Q: What does PBE0-D3(BJ)/SMD//B3LYP-D4 give for the aqueous oxidation of the Si-B bond of Si(OH)3-BH3⁻ (a cluster model of boron-doped silicon) by H2O2 (3 further explicit waters, etchant at 1 mol/L, one-step oxidation) (remark: this method missed its lab check; B3LYP-D4 and ωB97M-V disagree, so the saddle may be misplaced)?
A: The Gibbs energy barrier at 25 °C (largest rise from the reactants or any minimum reached first) is 117.9 kJ/mol and the log10 of the Eyring rate per bond in s⁻¹ (25 °C, 1 mol/L of etchant) is -7.9.

Q: What does RPBE on PBEsol geometries give for substitutional Mo (W site) at the 1/2⟨111⟩ dislocation of edge character in W (No. 229) (Burgers vector 1/2⟨111⟩, line along ⟨112⟩, glide plane (110), one defect per 7.7 Å of line) (remark: the same calculation in r2SCAN missed its lab check)?
A: The binding energy to the dislocation (positive if they attract) is 0.12 eV.

Task: estimate the harmonic transition-state theory on RPBE//rev-vdW-DF2 result for the fragmentation CH$_3$OH(a) → CH$_3$(a) + OH(a) on (10-11)-oriented ε-TaN with nitrogen termination.
Answer: log10 of the forward rate constant in s⁻¹ (200 °C) 2.0, log10 of the forward rate constant in s⁻¹ (300 °C) 4.0, log10 of the forward rate constant in s⁻¹ (400 °C) 5.4, log10 of the backward rate constant in s⁻¹ (300 °C, per site at unit coverages) -14.4 and log10 of the reaction probability per collision from the gas (300 °C) -5.4

Task: estimate the rev-vdW-DF2 result for SiH2 adsorbed on TiN(111), with a full layer of NH in the places of the next N (coverage 1.08 per nm², intact) (remark: an idealized termination).
Answer: shortest bond from adsorbate Si to surface N 1.75 Å

Q: What does HSE06 + Boltzmann transport with a constant relaxation time give for LaPdSb$_2$ (No. 129) (r2SCAN structure) (remark: the same calculation in r2SCAN missed its lab check on Hall coefficients for a constant mean free path; without dispersion, so weakly bound layers or chains may lie too far apart; the mean Hall coefficient's sign depends on the scattering that is assumed; so anisotropic that a polycrystal's value can lie far from the mean)?
A: The ordinary weak-field Hall coefficient at 295 K (negative if electron-like) (field along a) is -0.516 ×10⁻¹⁰ m³/C, the ordinary weak-field Hall coefficient at 295 K (negative if electron-like) (field along c) is 0.363 ×10⁻¹⁰ m³/C and the ordinary weak-field Hall coefficient at 295 K (negative if electron-like) (averaged over directions) is -0.223 ×10⁻¹⁰ m³/C.

Task: estimate the B3LYP-D4/C-PCM result for the fourth transition state in the aqueous cleavage of the Si-O bond of SiF3-OSiH3 (a cluster model of SiO2) by F⁻ with NH4⁺ (3 further explicit waters, etchant at 1 mol/L, its parts already together, associative path; at this point: Si-O breaks).
Answer: Si-O distance (bond to the leaving group) 2.778 Å and magnitude of the imaginary frequency 65 cm-1

Q: What does transition-state theory on rev-vdW-DF2//r2SCAN+rVV10 give for the reaction Hf(NMe2)4 → C8H23HfN4* + H* (by C-H scission; Hf(NMe2)4 = tetrakis(dimethylamido)hafnium) at a full inhibitor layer of butanoic acid (bound by nPrCOOH → C4H7O2* + ½ H2; 6.3 per nm²) on bare Ru(0001) (1.57 nm² cell, gas at 10 Pa) (remark: not checked against measurements; from a constrained structure, not a true saddle; the inhibitors move aside, over an unknown barrier; with estimated vibrations)?
A: The Arrhenius activation energy of the reaction from the adsorbed state (250 °C) is 7.44 eV, the log10 of the rate constant of the reaction from the adsorbed state in s⁻¹ (250 °C) is -63.0 and the log10 of the reaction probability per collision (250 °C) is -78.6.

Q: What does r2SCAN meta-GGA give for TiSi$_2$ (No. 70) (C54 structure, axes b < a < c, in biaxial tension in (001), equal strains in the plane, free along its normal)?
A: The lowest phonon frequency (over a small supercell's wavevectors without the translations, negative if imaginary, at 14% biaxial strain) is 1.46 THz.

Q: What does harmonic transition-state theory on RPBE//rev-vdW-DF2 give for *CH$_2$N → *HCN + *H on the Al/Ir-terminated IrAl(110) facet?
A: The log10 of the forward rate constant in s⁻¹ (200 °C) is 2.2, the log10 of the forward rate constant in s⁻¹ (300 °C) is 4.2, the log10 of the forward rate constant in s⁻¹ (400 °C) is 5.5 and the log10 of the backward rate constant in s⁻¹ (300 °C, per site at unit coverages) is 4.4.

Q: What does HSE06 on r2SCAN geometries give for an O atom (bonded to 1 In and 2 Ga; 3.15 Å from the defect) at an O vacancy holding two H (charge 0; as two H on metals; the missing O was bonded to 1 In and 2 Ga; nearest metals Ga at 1.9 Å, In at 2.4 Å, In at 3.1 Å, Ga at 3.3 Å and Ga at 3.4 Å) in a-InGaO (In:Ga = 1:2) (remark: such values missed their lab check; a learned potential made the glass; includes a lasting rearrangement of the glass)?
A: The quadrupole coupling C_Q of ¹⁷O is -4.65 MHz.

Task: estimate the r2SCAN+rVV10//rev-vdW-DF2 result for breakdown of CHC already adsorbed on Co/Si-terminated CoSi$_2$(110) into CH* and adsorbed C (remark: the same calculation in rev-vdW-DF2 missed its lab check).
Answer: activation barrier from the adsorbed reactant 1.88 eV

Task: estimate the r2SCAN with semicore states result for an O atom (bonded to 2 In and 1 Ga at 1.93 to 2.16 Å) in a-InGaO (In:Ga = 3:1) (defect-free, quenched sample 4) (remark: such values missed their lab check; a learned potential made the glass).
Answer: quadrupole coupling C_Q of ¹⁷O 3.48 MHz

Task: estimate the r2SCAN+rVV10//rev-vdW-DF2 result for scission of surface-bound CH$_3$C into surface-bound CH$_3$ and a carbon adatom on Mo(321) (remark: not checked against measurements).
Answer: reaction energy (each species adsorbed separately) -0.35 eV

Q: What does r2SCAN+rVV10 give for C5Me5H adsorbed on α-cristobalite SiO2(101) with 4.9 single silanols per nm² (coverage 0.61 per nm², intact)?
A: The net Bader charge on the adsorbate is 0.07 e and the vacuum level shift on adsorption is -0.25 eV.

Task: estimate the r2SCAN-D4//ωB97X-D3(BJ) result for the gas-phase ion-pair dissociation e⁻ + Ga(O)H → GaO⁺ + H⁻ + e⁻ (remark: not checked against measurements).
Answer: thermochemical threshold energy at 0 K 12.22 eV

Task: estimate the r2SCAN+rVV10 result for trisilylamine adsorbed on bare anatase TiO2(101) (coverage 0.86 per nm², intact) (remark: at best metastable, as a reacted form is lower in r2SCAN+rVV10).
Answer: net Bader charge on the adsorbate 0.09 e and vacuum level shift on adsorption -0.49 eV

Task: estimate the PBE0-D3(BJ)//ωB97X-D3(BJ) result for the gas-phase ion-pair formation e⁻ + dmae → (CH3)2NCH2CHO⁺ + H⁻ + e⁻ (parent molecule: 2-dimethylaminoethoxyl radical) (remark: not checked against measurements).
Answer: thermochemical threshold energy at 0 K 8.03 eV

Q: What does ωB97M-V//ωB97X-D3(BJ) give for gaseous GaMe(NH2)2 (name: diamido(methyl)gallium)?
A: The N 2p share of the orbital emptied by vertical ionization is 99 % and the root-mean-square radius of the orbital emptied by vertical ionization is 1.9 Å.

Q: What does rev-vdW-DF2 give for CH3C(CH)NH2 adsorbed on Co(0001)?
A: The shortest bond from adsorbate C to surface Co is 1.93 Å, the shortest bond from adsorbate N to surface Co is 2.04 Å, the longest C-C bond length within the adsorbate is 1.51 Å and the C-N bond length within the adsorbate is 1.47 Å.

Task: estimate the RPBE//rev-vdW-DF2 result for SiH$_2$CH$_3$ adsorbed on the (010) surface of ScSi with mixed Sc/Si termination (lattice parameters c < a < b) (remark: the same calculation in rev-vdW-DF2 missed its lab check; the program warned about an electronic state).
Answer: formation energy (against CH4(g), SiH4(g) and H2(g)) -0.15 eV

Task: estimate the r2SCAN+rVV10//rev-vdW-DF2 result for the reaction Mo(CH3C(CH2)(CH3)N)((CH3)3CN)(N(CH3)2)2* → Mo((CH3)3CN)(N(CH3)2)2* + CH3C(CH2)(CH3)N* on Si-terminated hexagonal MoSi2(10-11) (remark: the same calculation in rev-vdW-DF2 missed its lab check; the saddle has no imaginary mode on a rigid slab; the barrier may be too low, as DFT didn't follow the whole path).
Answer: activation barrier from the adsorbed reactant 1.17 eV

Task: estimate the HSE06-D3(BJ)//r2SCAN+rVV10 result for the reaction Ru(EtCp)(NC4H4) → C11H12NRu* + H* (by C-H scission; Ru(EtCp)(NC4H4) = (ethylcyclopentadienyl)(pyrrolyl)ruthenium) on Cu$_2$O(100) with 5.6 bridging OH/nm² (model of native copper oxide) (1.43 nm² cell) (remark: not checked against measurements).
Answer: reaction energy (from the separated reactants to the adsorbed products) -0.41 eV

Task: estimate the r2SCAN meta-GGA result for the N_O defect in a-In-Ga-Zn-O with a cation ratio of In:Ga:Zn = 4:1:1 (at an O site originally bonded to Ga at 1.98 Å, Zn at 2.05 Å, In at 2.11 Å, In at 2.21 Å) (remark: a learned potential made the glass; not checked against measurements, and a related check on crystals missed; one site in one model; may include the glass's own relaxation; includes a lasting rearrangement of the glass).
Answer: transition level above valence band (+1/-1) 0.83 eV

Q: What does r2SCAN + Landauer transport give for the C40 VSi2(0001) / 4 atomic planes of hcp Ru(0001) / C40 VSi2(0001) junction (listed from the bottom up, matched at 1:3:1 surface cells, strained by up to 2.2%, close-packed rows parallel) (remark: this method missed its lab check on sharp joins of pure metals; an idealized interface)?
A: The specific resistance is 4.65 fΩ m², the mean electron reflection probability is 63.9 % and the Landauer conductance per area is 0.1375 ×10¹⁵ S/m².

Q: What does HSE06-D3(BJ)//r2SCAN+rVV10 give for the etch step (*Si)2(*SiH)CH + F2(g) → (*Si)2CHF + *SiHF (F2 breaking the C-Si dimer bond; C in place of the reacting Si atom) on Si(100)-(2×1), with one H on each dimer atom (1.18 nm² cell) (remark: its k-points omit Γ, so the gap may be too wide; the product probably lies well above its usual form)?
A: The calculated gap of the thin slab with its surface states (after the step, with any gaseous product gone) is 2.15 eV, the highest occupied level of the slab (after the step, with any gaseous product gone, relative to vacuum) is -5.63 eV and the lowest unoccupied level of the slab (after the step, with any gaseous product gone, relative to vacuum) is -3.49 eV.

Task: estimate the DFT (PBEsol) result for TiAl (No. 123) (L10 structure, in tension along [001], other stresses relaxed) (remark: past the first instability in r2SCAN).
Answer: true tensile stress (at 35% tensile strain) 29.8 GPa, true tensile stress (at 37.5% tensile strain) 29.8 GPa, true tensile stress (at 40% tensile strain) 29.6 GPa and true tensile stress (at 42.5% tensile strain) 29.2 GPa

Q: What does HSE06+rVV10 on r2SCAN+rVV10 geometries give for Ga adatom on freestanding h-BN monolayer with one B vacancy and 3 O substituents on its rim (where it lands, in a periodic sheet of 71 atoms)?
A: The highest filled level relative to the vacuum (on the atom's side) is -2.89 eV and the lowest empty level relative to the vacuum (on the atom's side) is -1.70 eV.

Q: What does r2SCAN-D4//ωB97X-D3(BJ) give for gaseous MnMe(CO)3 (name: tricarbonyl(methyl)manganese) (remark: not checked against measurements; the double hybrid and the other functionals disagree)?
A: The anion vertical detachment energy is 2.21 eV.

Task: estimate the DFT-LDA result for wurtzite-phase GaN ((0001) film at +2% biaxial strain, single domain) (remark: not checked against measurements).
Answer: piezoelectric constant e33 1.03 C/m², piezoelectric constant e31 -0.27 C/m², piezoelectric constant e15 -0.22 C/m² and piezoelectric constant e31,f of a clamped film -0.53 C/m²

Task: estimate the r2SCAN+rVV10 with HSE06 band edges result for the molybdenum interstitial (Mo$_{i}$) in ZnTe (No. 216) (remark: a lower state may be missing; a further charge may be stable).
Answer: lowest stable charge 0.00 e

Task: estimate the ωB97M-V//ωB97X-D3(BJ) result for the breakup of the free PtH⁺ molecular ion into atomic platinum and H⁺ (remark: not checked against measurements; includes a large, rough spin-orbit shift; spin-contaminated; a ground state's spin is unsure; the ion may have a lower form).
Answer: dissociation energy at 0 K 7.57 eV

Q: What does r2SCAN+rVV10//rev-vdW-DF2 give for a layer of atomic chlorine adsorbed on silicon-terminated HfSi(210) (cell axes ordered b < c < a) (1.07 nm² cell) (remark: not checked against measurements)?
A: The mean formation energy per adsorbate (0.9 per nm², against Cl2(g)) is -2.79 eV, the mean formation energy per adsorbate (3.7 per nm², against Cl2(g)) is -2.70 eV, the mean formation energy per adsorbate (5.6 per nm², against Cl2(g)) is -2.52 eV and the mean formation energy per adsorbate (7.5 per nm², against Cl2(g)) is -2.41 eV.